* rhombohedral rubidium hexafluorobismuthate in R$\bar{3}$, (11$\bar{2}$0) surface plane, 11.7 Å thick film: HISS computed minimum direct band gap 6.304 eV
* cubic La$_{6}$CSb$_{2}$ in Fm$\bar{3}$m: HSE06 hybrid DFT density of states within about 0.2 eV of the Fermi energy 0.950 states/eV per atom
* VTaC$_{2}$, (100) film, film thickness ~13 Å: GGA-PBEsol workfunction 3.98 eV
* AgCu2 in I4/mmm, neutral Ag vacancy, 27-atom cell, Cu-rich: GGA-PBEsol formation energy E$_{f}$ 1.13 eV